Calculated properties

Formula	Symmetry	Theory	Compression modulus [GPa]	experiment
ThSi2-type BaGe₂	-	DFT-r2SCAN	44	-
Li₂PbGeS₄	I-42m, #121	DFT-r2SCAN	41	-
C₅H₁₂CuIN₂S	P-1, #2	r2SCAN+rVV10	15	-
InAlWO₆	P-31c, #163	DFT-r2SCAN	187	-
Ti2TaP2	P4/mbm	DFT-r2SCAN	173	-
NdFe₂Si₂	I4/mmm, #139	DFT-r2SCAN	121	-
WMo₁₅	Cmmm, #65	DFT-r2SCAN	276	-
Pt₅AgSi	P4/mmm, #123	DFT-r2SCAN	218	-
Cd₂Os(CN)₆	P-31m, #162	DFT-r2SCAN	65	-
RhPt3Cu2	P4/mmm	DFT-r2SCAN	227	-
Ca₂Pt₃Ge	R-3m, #166	DFT-r2SCAN	129	-
Sc₂ZrNiCu₂Al₃	Amm2, #38	DFT-r2SCAN	117	-
PbSe₃	Pnma, #62	r2SCAN+rVV10	27	-
LaMnCuP2	I-4m2	DFT-r2SCAN	90	-
Ta₃MoCo₂	Fmm2, #42	DFT-r2SCAN	247	-
Sr₁₀FeRu₄O₂₀	I4/m, #87	r2SCAN+U	140	-
BiInO₄	P2/c, #13	DFT-r2SCAN	146	-
Sr₂ScInSe₅	Cmc2₁, #36	r2SCAN+rVV10	45	-
heidornite (Na₂Ca₃B₅O₈(SO₄)₂(OH)₂Cl)	-	DFT-r2SCAN	57	-
AlB2-type ZrB₂	P6/mmm, #191	DFT-r2SCAN	243	bulk modulus 218 GPa
Fe₃Ge₂	R-3m, #166	DFT-r2SCAN	123	-
TaRu2Pd	P4/mmm	DFT-r2SCAN	279	-
MgNiO₂	P4/mmm, #123	r2SCAN+U	189	-
MgNiPtO4	Imma	r2SCAN+U	168	-
Mg₂SeBr₂	R-3m, #166	r2SCAN+rVV10	29	-
Y₂AgS	Cmcm, #63	DFT-r2SCAN	82	-
Ag₂NiO₃	P-3m1, #164	r2SCAN+U	159	-
Hf₄CuSi₃	Pmm2, #25	DFT-r2SCAN	156	-
InO2H	Pnnm	DFT-r2SCAN	176	-
Ti4VSiSb2	I4/mcm	DFT-r2SCAN	128	-
LaIr₂As₂	P4/nmm, #129	DFT-r2SCAN	164	-
MnPd4Al3	R-3m	DFT-r2SCAN	161	-